First-principles data

Pd$_{2}$SbTe$_{2}$ (P6$_{3}$/mmc, hexagonal)
functional: r²SCAN+rVV10
product of resistivity and electron mean free path along the least favourable axis: 16.4 ×10⁻¹⁶ Ω m²

Ni$_{2}$SrZn$_{2}$ (I4/mmm, tetragonal)
functional: r²SCAN
4d-projected local density of states at the Fermi level per eV per strontium atom: 0.31
3d-projected local density of states at the Fermi level per eV per nickel atom: 0.59
3d-projected local density of states at the Fermi level per eV per zinc atom: 0.007

AsBa$_{3}$Pd$_{6}$Sb$_{2}$ (P$\bar{3}$m1, trigonal)
functional: r²SCAN+rVV10
zz component of the Sb electric-field-gradient tensor in its principal axis system: -12.0 ×10²¹ V/m²
EFG asymmetry parameter η at the Sb site: 0.00
magnitude of C$_{Q}$(Sb): 158 MHz
highest nuclear quadrupole resonance frequency of antimony: 47.4 MHz
zz component of the As electric-field-gradient tensor in its principal axis system: 11.4 ×10²¹ V/m²
EFG asymmetry parameter η at the As site: 0.00

Ga$_{3}$NO$_{3}$ (P$\bar{6}$, hexagonal)
functional: r²SCAN shifted to the HSE06 gap
refractive index perpendicular to the c axis at 589 nm: 1.90
refractive index along the c axis at 589 nm: 1.93

V8Sn (I4/mmm)
functional: r²SCAN
shear modulus: 63.6 GPa
Young's modulus: 169 GPa
Poisson ratio: 0.33
crystal density: 6.82 g/cm3
bulk modulus: 163 GPa
A$_{U}$: 0.18

Cs8O3Br2 (C2/m)
functional: r²SCAN+rVV10
volume per atom: 39.9 Å3/atom

AlIrNbNi (I$\bar{4}$m2, tetragonal)
functional: r²SCAN
DOS(E$_{F}$) (with SOC): 0.14 per eV per atom
binding energy per atom relative to free atoms (SOC included): 5.84 eV/atom

O$_{29}$V$_{12}$ (P$\bar{1}$, triclinic)
functional: r²SCAN+U
elastic constant C$_{44}$: 24.5 GPa
elastic constant C$_{55}$: 36.9 GPa
elastic constant C$_{66}$: 48.8 GPa
elastic constant C$_{14}$: 7.1 GPa
elastic constant C$_{15}$: 0.3 GPa
elastic constant C$_{16}$: 0.1 GPa

C$_{7}$H$_{8}$N$_{6}$O$_{2}$S (P$\bar{1}$, triclinic)
functional: r²SCAN+rVV10
electron effective mass m$_{n}$* (density of states): 7.5 m_e
300 K effective density of conduction-band states N$_{C}$: 5.1e+20 cm^-3
energy difference between the first and second conduction bands: 0.08 eV
m$_{h}$*: 13 m_e
DOS effective mass m*$_{DOS}$ (holes): 11 m_e
effective density of states in the valence band at 300 K: 8.9e+20 cm^-3

FeMnNi$_{6}$ (P4/mmm, tetragonal)
functional: r²SCAN
average atomic basin volume of manganese from Bader analysis: 10.1 Å³
average atomic basin volume of iron from Bader analysis: 10.1 Å³
average atomic basin volume of nickel from Bader analysis: 11.3 Å³

N$_{4}$RbTcTh (P2$_{1}$/m, monoclinic)
functional: r²SCAN shifted to the HSE06 gap
threshold energy for direct absorption of 1 per micrometer: 3.12 eV
calculated offset of the absorption onset above the band gap: 0.11 eV
threshold energy for direct absorption of 10 per micrometer: 3.22 eV
absorption coefficient at 589 nm from direct transitions: 0.00 per μm
ideal solar cell efficiency η (thickness L = 0.5 μm, direct absorption): 3.1 %

Ge$_{3}$La$_{2}$Mg$_{6}$ (P$\bar{6}$2m, hexagonal)
functional: r²SCAN
magnitude of C$_{Q}$(Ge): 11.5 MHz
highest nuclear quadrupole resonance frequency of germanium: 1.88 MHz

Y2RhPtIn4 (Amm2)
functional: r²SCAN
plasma energy: 4.02 eV
r.m.s. Fermi speed: 5.10 ×10⁵ m/s
product of resistivity and mean free path: 16.5 ×10⁻¹⁶ Ω m²
minimum plasma energy ħω_p: 3.77 eV
largest intraband plasma frequency: 4.30 eV
ρ × λ (best axis): 15.3 ×10⁻¹⁶ Ω m²

Mg$_{3}$MnNi$_{2}$ (Fd$\bar{3}$m, cubic)
functional: r²SCAN
magnetic polarization J: 0.48 T
spin polarisation at the Fermi level: -15 %

Br$_{6}$GaNaPb$_{2}$ (R3, rhombohedral)
functional: r²SCAN+rVV10
effective hole mass parallel to the ab plane: 2.3 m_e
c-axis hole effective mass: 1.7 m_e

CFGdO$_{3}$ (P$\bar{6}$2m, hexagonal)
functional: HSE06
calculated E$_{gap}$: 6.49 eV

Br$_{4}$Cl$_{2}$K$_{2}$Mn (I4/mmm, tetragonal)
functional: r²SCAN+U+rVV10
3p-projected electron count per Cl site in the occupied bands: 5.5
occupied Cl 3p band center relative to the valence band maximum: -2.26 eV

Co$_{4}$NiZr (F$\bar{4}$3m, cubic)
functional: r²SCAN
Co–Co nearest-neighbor distance: 2.36 Å
distance between the nearest cobalt and nickel atoms: 2.78 Å
distance between the nearest zirconium and cobalt atoms: 2.78 Å

ErNa$_{3}$S$_{6}$Tm$_{2}$ (C2/m, monoclinic)
functional: r²SCAN
formation enthalpy: -2.15 eV/atom

C10H10O6 (P-1)
functional: r²SCAN+rVV10
electron effective mass along the b axis: 1.2 m_e
electron effective mass along a direction 17° from [100]: 2.3 m_e
electron effective mass at 6° from the normal to the ab plane: 7.2 m_e

CaLa$_{2}$Zn$_{9}$ (R$\bar{3}$m, rhombohedral)
functional: r²SCAN
electronic density of states at the Fermi level N(E$_{F}$): 0.53 per eV per atom

Bi$_{3}$Pd$_{2}$Sr (C2/m, monoclinic)
functional: r²SCAN+rVV10
ε$_{2}$ at 0.5 eV excluding the intraband (Drude) term: 91
ε$_{2}$ at 0.75 eV excluding the intraband (Drude) term: 62
ε$_{2}$ at 1 eV excluding the intraband (Drude) term: 43
ε$_{2}$ at 1.25 eV excluding the intraband (Drude) term: 33
ε$_{2}$ at 1.5 eV excluding the intraband (Drude) term: 27
ε$_{2}$ at 2 eV excluding the intraband (Drude) term: 19

F$_{2}$La$_{2}$O$_{7}$Ta$_{2}$ (C2/m, monoclinic)
functional: r²SCAN
r2SCAN gap without SOC: 3.61 eV

AlLaZn (Pnma, orthorhombic)
functional: r²SCAN
average QTAIM charge of La: 1.26 e
average QTAIM charge of Zn: -1.07 e
average QTAIM charge of Al: -0.19 e

TbAu2Si2 (I4/mmm)
functional: r²SCAN
reflection dip wavelength λ$_{dip}$: 630 nm
reflectance at the local minimum of the reflection spectrum: 47 %

Bi$_{5}$S$_{8}$Tl (Cm, monoclinic)
functional: r²SCAN+rVV10
average atomic basin volume of thallium from Bader analysis: 36.8 Å³
average atomic basin volume of bismuth from Bader analysis: 22.0 Å³
average atomic basin volume of sulfur from Bader analysis: 31.1 Å³

CoS$_{4}$Ti$_{2}$ (C2/m, monoclinic)
functional: HSE06
calculated smallest direct gap: 0.54 eV

B$_{2}$MgRh$_{2}$ (Fddd, orthorhombic)
functional: r²SCAN
ε$_{2}$ at 3 eV excluding the intraband (Drude) term: 12
ε$_{2}$ at 5 eV excluding the intraband (Drude) term: 7.2

BrK$_{5}$O$_{2}$ (Cmcm, orthorhombic)
functional: r²SCAN+rVV10
calculated E$_{gap}$: 1.10 eV

Cu$_{2}$Te$_{3}$V (P2$_{1}$/m, monoclinic)
functional: r²SCAN+rVV10
DOS(E$_{F}$) (with SOC): 0.38 per eV per atom

KAgBe2F6 (C2/c)
functional: HSE06
calculated E$_{gap}$: 5.12 eV

La4RuIr (Cmmm)
functional: r²SCAN
electronic density of states at the Fermi level N(E$_{F}$): 0.65 per eV per atom